Simulation summary

According to r2SCAN, the (11-20) surface plane of BaLaTe2 (R-3m, rhombohedral) (d_slab = 4.6 Å) has a surface energy of 0.60 J m⁻².
According to r2SCAN, a neutral rhodium antisite on the indium site (Rh_{In}) (site 2 of 2) in RhPt12In3 (P4/mmm, tetragonal) (32-site supercell, all Δμ = 0 relative to the elemental phases) has an E_form of 1.67 eV.
At the LDA level, the (1 1 0) surface plane of cobalt monoboride (CoB) (I4_1/amd, tetragonal) (d_slab = 4.1 Å) shows a calculated band gap Eg of 0.00 eV. In the lab, bulk CoB (Pnma) shows a band gap of 0 eV (a metal, no gap).
According to r2SCAN, the (1 1 0) surface plane of Ti3VCo4 (P4/mmm, tetragonal) (d_slab = 8.3 Å) (remark: doubtful) has a nearest-neighbor distance averaged over all atoms of 2.463 Å, a geometric slab thickness excluding atomic radii of 6.495 Å and a shortest interatomic distance of 2.396 Å.
At the r²SCAN+D3(BJ) level, the (010) surface of Ca2AlNbO6 (P21/c) (10.8 Å film) shows a surface energy of 1.80 J m⁻².
At the HSE06 level, a lead dopant on a silicon site (Pb_{Si}) in SrAgCuSi2 (I-4m2, tetragonal) (1 of 10 replaced) shows an electronic density of states near the Fermi level (within about 0.4 eV) of 0.276 states/eV per atom.
According to r²SCAN+SOC, the (100) surface of BaScAu (P4/nmm) (12.0 Å film) (remark: doubtful: it includes the strain energy of another functional's geometry) has a surface energy of 0.76 J m⁻².
According to HSE06, a freestanding sheet of Cu2MoSe4 (P-42m, tetragonal) (1 monolayer) has an electron affinity χ of 4.16 eV.
According to r2SCAN, the (0 0 1) surface plane of scandium(III) telluride (Sc2Te3) (Fddd, orthorhombic) (d_slab = 18.2 Å) has an IP of 5.06 eV.
According to PBEsol, a titanium dopant on a niobium site (Ti_{Nb}) in FeNbGe2 (P4/nmm, tetragonal) (1 of 8 replaced) has a substitutional energy of -0.42 eV.
According to r²SCAN+rVV10, a gold dopant on a nickel site (Au_{Ni}) in Mg2NiO4 (Imma, orthorhombic) (1 of 8 replaced) has a substitutional energy of 2.80 eV.
At the HSE06 level, the (1 0 0) surface plane of SnGe4Si (I-4m2, tetragonal) (H-capped slab of thickness 6.1 Å) shows an electron affinity χ of 3.03 eV.